First-principles data

DFT-PBEsol predicts that SnGeSb2Te5 (Cm) (+2% biaxial strain in the (010) plane, other dimensions held) has a half-trace of the in-plane stress tensor (compression negative) of 1.432 GPa. DFT-PBEsol predicts that baddeleyite-type NbNO (P21/c) (+3% biaxial strain in the (001) plane) has a half-trace of the in-plane stress tensor (compression negative) of 13.19 GPa. MS2 gives cubic MgYAuPb (F4̄3m) ((001)-plane biaxial strain: -1%) a half-trace of the in-plane stress tensor (compression negative) of -0.719 GPa. DFT (LDA) predicts that cubic NiSi₂ (nickel disilicide) (Fm3̄m) ((110)-plane biaxial strain: -0.8%) (remark: doubtful) has a half-trace of the in-plane stress tensor (compression negative) of -2.210 GPa. DFT-PBE gives stannite-type copper cadmium tin selenide ((001)-plane biaxial strain: +3%) (remark: doubtful) a half-trace of the in-plane stress tensor (compression negative) of 1.628 GPa. DFT-PBEsol predicts that monoclinic ordered Si₀.₅Ge₂.₅N₄ (Pm) ((010)-plane biaxial strain: -2%) has a half-trace of the in-plane stress tensor (compression negative) of -8.828 GPa. DFT-PBEsol predicts that HfGeW2O10 (Pmm2) (-3% biaxial strain in the (001) plane, other dimensions held) has a half-trace of the in-plane stress tensor (compression negative) of -14.33 GPa. DFT-PBEsol gives Lu2AsPO8 (I-4m2) (-1.6% biaxial strain in the (100) plane) a half-trace of the in-plane stress tensor (compression negative) of -6.812 GPa. DFT-PBEsol gives tetragonal Ga₃AsSb₂ (I4̄m2) (+3% biaxial (001) strain at constant perpendicular cell length) a half-trace of the in-plane stress tensor (compression negative) of 3.323 GPa. rev-vdW-DF2 gives monoclinic ordered MoSe₀.₇₅Te₁.₂₅ (Pm) ((001)-plane biaxial strain: -3%) a half-trace of the in-plane stress tensor (compression negative) of -5.715 GPa. rev-vdW-DF2 gives trigonal ordered WSe₀.₅Te₁.₅ (P3m1) (-2.4% biaxial (0001) strain at constant perpendicular cell length) a half-trace of the in-plane stress tensor (compression negative) of -4.650 GPa. PBE+D3(BJ) gives trigonal Hg₂Sb₂Te₅ (P3̄m1) ((0001)-plane biaxial strain: +1%) a half-trace of the in-plane stress tensor (compression negative) of 0.570 GPa. DFT-PBEsol predicts that monoclinic YScSi₂O₇ (C2) ((010)-plane biaxial strain: +2%) has a half-trace of the in-plane stress tensor (compression negative) of 5.155 GPa. rev-vdW-DF2 gives orthorhombic Mo₃VS₂Te₆ (Pmm2) ((010)-plane biaxial strain: -3%) a half-trace of the in-plane stress tensor (compression negative) of -4.680 GPa. DFT-PBE gives monoclinic CoAsP (P2₁) ((001)-plane biaxial strain: -3.6%) (remark: doubtful) a half-trace of the in-plane stress tensor (compression negative) of -13.90 GPa. DFT-PBE predicts that orthorhombic CoCuSi₂ (Pmn2₁) ((100)-plane biaxial strain: -0.75%) (remark: doubtful) has a half-trace of the in-plane stress tensor (compression negative) of -1.345 GPa. DFT-PBEsol gives InCu7O4 (C2/m) (+2.25% biaxial strain in the (001) plane, other dimensions held) a half-trace of the in-plane stress tensor (compression negative) of 3.779 GPa. DFT-PBE predicts that monoclinic ordered Ba₀.₅Sr₀.₅Sb₂O₆ (P2/m) ((001)-plane biaxial strain: -2.25%) has a half-trace of the in-plane stress tensor (compression negative) of -5.979 GPa. DFT-r2SCAN gives tetragonal Ru₅Cu₂Al₇ (P4/mmm) ((001)-plane biaxial strain: +1.6%) a half-trace of the in-plane stress tensor (compression negative) of 5.492 GPa. DFT-PBEsol gives monoclinic ordered Hf₀.₂₅Ti₀.₇₅O₂ (C2/m) (+3% biaxial (100) strain at constant perpendicular cell length) a half-trace of the in-plane stress tensor (compression negative) of 14.71 GPa. DFT-PBE gives Li2GeTeO6 (R3) (-1.5% biaxial strain in the (11-20) plane) a half-trace of the in-plane stress tensor (compression negative) of -5.120 GPa. CHGNet 0.3.0+D3(BJ) (machine-learned potential) predicts that monoclinic ordered InSe₀.₅S₀.₅ (Pm) ((001)-plane biaxial strain: +2.4%) has a half-trace of the in-plane stress tensor (compression negative) of 0.846 GPa. DFT-PBEsol gives rhombohedral Cu₃TaTe₃Se (R3m) ((101̄0)-plane biaxial strain: +2.4%) (remark: doubtful) a half-trace of the in-plane stress tensor (compression negative) of 1.702 GPa. DFT (LDA) predicts that tetragonal ordered Ba₀.₅Sr₀.₂₅Ca₀.₂₅TiO₃ (I4/mmm) ((110)-plane biaxial strain: +2%) has a half-trace of the in-plane stress tensor (compression negative) of 6.913 GPa.